According to LDA, rhombohedral KNbO$_{3}$ (No. 160) (+1.5% uniaxial strain along [11-20]) has an energy relative to the unstrained cell of 1.395 meV/atom and a uniaxial stress, positive in tension of 2.976 GPa. At the PET-MAD-S 1.6 (machine-learned potential) level, Ti$_{2}$CSi (No. 194) (+1.5% biaxial strain in the (0001) plane) shows an energy relative to the unstrained cell of 4.360 meV/atom and a mean in-plane stress, positive in tension of 3.581 GPa. According to PBEsol, BaSrAgBi (No. 216) (+3% biaxial strain in the (111) plane) has an energy relative to the unstrained cell of 11.14 meV/atom and a mean in-plane stress, positive in tension of 1.723 GPa. According to LDA, rutile SnO$_{2}$ (+4.5% shear strain between [100] and [001]) has an energy relative to the unstrained cell of 7.135 meV/atom and a shear stress of 4.309 GPa.